Simulation summary

| crystal | space group | theory | remark | result |
|---|---|---|---|---|
| PtCoNi₂B₂ | No. 42 | PBE | - | formation energy -0.17 eV atom⁻¹ |
| SnSi₃CGe₃ | No. 25 | PET-OMAD-S (machine-learned potential) | without LO-TO splitting | maximum zone-center phonon frequency (no LO-TO splitting) 704 cm⁻¹ |